First-principles data

| formula | symmetry | system | theory | unit-cell parameter a [Å] | lattice parameter c [Å] | average distance from the impurity site to the 6 nearest atoms [Å] | volumetric strain based on volume per atom [%] |
|---|---|---|---|---|---|---|---|
| trigonal Ti₂CN | P3m1, no. 156 | tin on the titanium site (Sn_Ti) (site 1 of 6), 1 in 24 | r²SCAN | 3.038 | 14.91 | 2.205 | 1.340 |